First-principles data

| Formula | Symmetry | System | Theory | Result |
|---|---|---|---|---|
| Y6MnAs2 | P-62m | (10-10) surface, 6.7 Å film | PBEsol+DMFT | max. long-lived d moment (PM state) 2.364 μB; largest instantaneous d-shell magnetic moment 3.007 μB; quasiparticle mass enhancement factor m*/mb 1.862 |
| tetragonal Pt5Au | #123 | (1 1 0) face, d_slab = 9.9 Å | HISS | calculated Eg 0.00 eV |
| tetragonal Cu4Zn5 | #139 | (1 0 0) face, d_slab = 7.9 Å | AM05 | vacuum work function 3.59 eV |
| monoclinic TiCu6Al6 | #12 | neutral copper vacancy (VCu) (site 1 of 2), vs. pure elements, 26 atoms/cell | GGA-PBEsol | formation energy E_f 1.25 eV |